DFT results

r2SCAN+rVV10 predicts that (1-ethyl-1,4-cyclohexadiene)(ethylbenzene)ruthenium adsorbed on a full inhibitor layer of bis(dimethylamino)dimethylsilane (bound by SiMe2(NMe2)2 + H* → SiC4H12N* + C2H7N; 2.1 per nm²) on amorphous SiO2 surface bearing 4.1 OH groups per nm² (surface cell area 1.45 nm²) (remark: one patch of a glass that a learned potential made; the slab has a lower form) has a shortest distance from the molecule's H to the surface's O of 2.32 Å, a height of the precursor's Ru above the undisturbed layer's top heavy atom of 1.1 Å and a net Bader charge of the adsorbed molecule of 0.00 e.